PBEsol+DMFT run on RuPt3 (#129), at 2.5 GPa finished: largest lasting moment of a d shell in the paramagnet = 0.129 μB, largest instantaneous moment of a d shell = 1.600 μB, mass enhancement of the quasiparticles = 1.044
HSE06 run on V2NbCo3 (#123) (remark: doubtful: it relaxed to a cell whose proportions differ from the given one's by over 8%) finished: magnetic moment = 1.0 μB per atom